Calculated properties

| formula | functional | distance to the closest Pd atom at the transition state for the easiest surface hop [Å] | h_TS of the easiest hop (zero at the clean surface's outermost atom) [Å] | q_Bader at the saddle point of the easiest hop [e] | unsigned Hirshfeld spin moment of the adatom in the transition state for the easiest hop [μB] |
|---|---|---|---|---|---|
| one adsorbed Zn atom on an Pd(111) substrate | PBEsol | 2.39 | 1.86 | 0.40 | 0.00 |